First-principles data

[DFT (r2SCAN)] SrY2BiSe6 (P2/m, #10): mean atomic volume = 31 Å3/atom
[DFT (r2SCAN)] Ti3VFe4Sb4 (I-42m, #121): modulus of rigidity = 63 GPa, elastic modulus (E) = 156 GPa
[DFT (r2SCAN)] GaHf2O4 (Pm, #6): mean atomic volume = 14 Å3/atom
[DFT (r2SCAN)] TaV4N5 (P-6m2): formation enthalpy = -1.3 eV per atom
[the learned potential PET-MAD, at its own relaxed structure and not DFT's] SrTiTeO5 (P2_1/c, #14): volume after relaxation with a machine learning potential = 14.82 Å3/atom, E_f (MLIP energies, MLIP-relaxed geometries) = -2.489 eV per atom, machine-learned force field energy above the hull of competing phases at MLFF-optimised geometries = 84 meV/atom
[r2SCAN+rVV10] AuSnO(BO3) (Cmcm, #63): magnetization M = 0.0 μB/atom
[DFT (r2SCAN)] lithium metasilicate (Cmc2_1, #36): K_0 = 82 GPa
[hybrid DFT (HSE06)] Rb2PdCr2Se4 (Fmmm, #69): computed band gap = 1.7 eV
[DFT (r2SCAN)] Hf3Si5 (Cmcm, #63): mean atomic volume = 16 Å3/atom
[hybrid DFT (HSE06)] Li5AsO (Ama2): computed smallest direct gap = 2.28 eV, computed E_g^SOC = 2.24 eV
[r2SCAN+rVV10] NbCo2As3 (R-3m, #166): magnetization M = 0.0 μB/atom
[DFT (r2SCAN)] Hf6Zr2C (I4/mmm, #139): formation enthalpy = -0.2 eV per atom